1. Ir(EtCp)(chd) adsorbed on Ir(111) precovered with 7.4 O per nm², 1.61 nm² cell, chd: 1,3-cyclohexadiene: rev-vdW-DF2 (remark: includes a transfer of charge that depends on the cell, and is probably overstated; an adsorbed state may be short-lived) net Bader charge on the adsorbate 0.50 e, work function change on adsorption -1.47 eV, highest harmonic wavenumber of the adsorbate 3156 cm-1
2. amorphous In-Ga-Zn oxide (In:Ga:Zn = 2:1:1), O atom (bonded to 2 In and 1 Ga at 1.84 to 2.17 Å), defect-free, quenched sample 7: HSE06 on r2SCAN geometries (remark: such values missed their lab check; a learned potential made the glass; the sign means little, as η is near 1) quadrupole coupling C_Q of ¹⁷O -4.84 MHz
3. a-SiO2 (4.1 OH/nm²), reaction [C6H5N]H* + MoO2Cl2 → [C6H5N]MoO2Cl* + HCl at a full inhibitor layer of aniline (bound by aniline + OH* → C6H6N* + H2O; 3.4 per nm²), 1.45 nm² surface unit cell, gas-phase pressure of 10 Pa: transition-state theory on ωB97M-V//r2SCAN+rVV10 (remark: not checked against measurements; one patch of a glass that a learned potential made; the slab has a lower form; with estimated vibrations) log10 of the net rate per site in s⁻¹, ignoring competing reactions (250 °C) -11.8, log10 of the net rate per site in s⁻¹, ignoring competing reactions (400 °C) -9.2, log10 of the net rate per site in s⁻¹, ignoring competing reactions (550 °C) -7.6
4. free-standing (-111) slab of monoclinic (P21/c) Hf0.5Zr0.5O2 with 5 cation layers, ordering: alternating Hf/Zr planes, surface substitution: O → 2 F, substitutions per face per cell: 4, cell area: 44 Å²: r2SCAN+rVV10 (remark: not checked against measurements) surface energy (mean of both faces, relative to the crystal and free HF and H2O at 0 K) -1.06 J/m², energy relative to the bulk monoclinic (P21/c) phase and free HF and H2O at 0 K -292.1 meV per cation, energy change from the bare film (per O replaced by 2 F, taking up HF and giving off H2O, negative if favorable) -1.710 eV, magnitude of the difference between its faces' vacuum levels 0.05 eV, change in ionisation energy from the bare film (from the bulk band edge, mean of both faces) 2.68 eV
5. SiMe3Cl adsorbed on bare β-Ga2O3(010), coverage 0.73 × 10¹⁴ cm⁻², molecular state: r2SCAN+rVV10 (remark: not checked against measurements; the surface is metastable, as it has a lower form; at best metastable, as a reacted form is lower in r2SCAN+rVV10) adsorption energy (negative if bound) -1.16 eV
6. In-Ga-Zn oxide (amorphous, 3:1:2 metal atomic ratio), O atom (bonded to 1 In and 2 Ga; 2.78 Å from the defect) at an O vacancy holding one H (charge -1; as H on metal; the missing O was bonded to 2 In and 1 Ga; nearest metals Ga at 1.8 Å, In at 2.2 Å, In at 2.4 Å, Ga at 3.4 Å and Zn at 3.5 Å): LAK on r2SCAN geometries (remark: such values missed their lab check; a learned potential made the glass; it may ionize in a larger cell; metals trap two of the electrons, and in HSE06 such forms are almost never as stable as charge +1) quadrupole coupling C_Q of ¹⁷O 4.07 MHz
7. In-Ga-Zn oxide (amorphous, 1:3:6 metal atomic ratio), Zn atom (bonded to 4 O at 1.87 to 2.08 Å), no defects, quench #1: LAK on r2SCAN geometries (remark: such values missed their lab check; a learned potential made the glass; the sign means little, as η is near 1) quadrupole coupling C_Q of ⁶⁷Zn 25.2 MHz
8. Si(100)-(2×1), with one OH and one H on each dimer, and every OH on the same side of the row, C atom (in C5H8O2; bonded to 3 H and C; one of 2 alike) of reacted acetylacetone (enol) (inserted into a surface Si-Si bond), coverage 0.85 per nm²: PBEsol ΔSCF on r2SCAN+rVV10 geometries (remark: not checked against measurements; other products may be lower) core-level C 1s binding-energy shift (relative to C bonded to 3 H and C in gaseous Hacac, 1.50 Å from its heavy neighbour) -1.88 eV
9. bare (100) face of TiN, bis(cyclopentadienyl)dihydridomolybdenum adsorbed on a full inhibitor layer of acetic acid (bound by AcOH → C2H3O2* + ½ H2; 5.6 per nm²), surface cell area 1.78 nm²: rev-vdW-DF2//r2SCAN+rVV10 (remark: not checked against measurements) molecular adsorption energy (negative if bound) -0.42 eV
10. bare (110) face of RuAl, C atom (in C4H4S; bonded to H and 2 C, and to Ru of the surface) of reacted thiophene (rearranged), areal coverage of 1.00 per square nanometer: PBEsol ΔSCF on r2SCAN+rVV10 geometries (remark: its lab check passed, but had no case like this; other products may be lower) core-level C 1s binding energy (from the Fermi level, calibrated to one measured line) 284.46 eV
11. one V atom on freestanding single-layer graphene hosting a DV(555-777) defect: RPBE on r2SCAN+rVV10 geometries (remark: the same calculation in r2SCAN+rVV10 missed its lab check) binding energy (at its deepest site, against the free atom, positive if bound) 2.30 eV, energy relative to the free atom (at the transition state for passing through) 0.82 eV, energy relative to an adatom on the pristine sheet (at its deepest site) -1.65 eV, energy relative to an adatom on the pristine sheet (at the transition state for passing through) 1.47 eV
12. gas-phase dissociative ionization e⁻ + CoCp(CO)2 → CoCp(CO)⁺ + CO + 2 e⁻: PBE0-D3(BJ)//ωB97X-D3(BJ) (remark: not checked against measurements; the double hybrid and the other functionals disagree; a ground state's spin is unsure) thermochemical threshold energy at 0 K 8.63 eV
13. In-Ga-Zn oxide (amorphous, 10:1:1 metal atomic ratio), In atom (with a share of the trapped electrons; neighbours O at 2.10, 2.12, 2.20, 2.30 and 2.39 Å; nearest metal In at 3.15 Å; 2.09 Å from the defect) at an O vacancy (charge 0; the missing O was bonded to 3 In; nearest metals In at 1.7 Å, In at 2.1 Å, In at 2.1 Å, In at 3.1 Å and In at 3.6 Å): HSE06 on r2SCAN geometries (remark: such values missed their lab check, which had only other elements; a learned potential made the glass; the sign means little, as η is near 1) quadrupole coupling C_Q of ¹¹⁵In -169 MHz, field-gradient asymmetry η 0.94
14. wurtzite ZnO (P6_3mc), Se atom occupying an O lattice site, charge +1, spin 1/2, about C1 symmetry, nucleus: O with 4 Zn at 1.93 to 2.02 Å, 3.21 Å from the atom with the most spin: r2SCAN on HSE06 geometries quadrupole coupling eQVzz/h of ¹⁷O -1.02 MHz, net spin on the atom (in its Voronoi cell) 0.079 electrons
15. In-Ga-Zn oxide (amorphous, 2:1:3 metal atomic ratio), O atom (bonded to 2 In, 1 Ga and 1 Zn; 2.84 Å from the defect) at an O vacancy holding two H (charge 0; as two H on metals; the missing O was bonded to 1 In and 2 Zn; nearest metals Zn at 2.2 Å, In at 2.2 Å, Zn at 2.4 Å, In at 2.9 Å and Zn at 3.2 Å): r2SCAN (remark: such values missed their lab check; a learned potential made the glass) quadrupole coupling C_Q of ¹⁷O -2.59 MHz, field-gradient asymmetry η 0.70
16. zinc-blende InAs (F-43m), Zn atom occupying an In lattice site, charge state -1, free-carrier scattering neglected, defect concentration 1 × 10²⁰ cm⁻³, T = 300 K, RTA: r2SCAN + T-matrix and Boltzmann transport (remark: this method missed its lab check on dopants that give free carriers; the defect's scattering is probably a little low; the change in the bonds probably reaches beyond the atoms calculated; the host's gap nearly or wholly closes in this functional) phonon frequency (below which 50% of the heat is carried) 1.1 THz, phonon mean free path (below which 50% of the heat is carried) 400 nm